Simulation summary

## TlCu2Gd2 (space group No. 65)
r²SCAN results
crystal elongation from the Wulff construction: 1.11
particle flatness (Wulff model): 1.036
area fraction of the dominant facet family in the Wulff shape: 37 %
average surface energy γ_avg of the Wulff particle: 1.08 J m⁻²
E_form (5 nm NP): -0.130 eV/atom
sphericity (Wulff construction): 0.95